DFT-r2SCAN predicts that La2Ir4Sb3As (P-4m2) has a Sb 5s electron count per atom (filled states) of 1.5, an antimony 5s band centre (filled states only, Fermi level at zero) of -10.59 eV, a Sb 5p electron count per atom (filled states) of 3.2, an antimony 5p band centre (filled states only, Fermi level at zero) of -4.39 eV, an As 4s electron count per atom (filled states) of 1.6 and an arsenic 4s band centre (filled states only, Fermi level at zero) of -11.96 eV.
DFT-r2SCAN predicts that CeCoSi2 (Cmcm) has a dNN(Co–Si) of 2.25 Å and a dNN(Ce–Si) of 3.04 Å.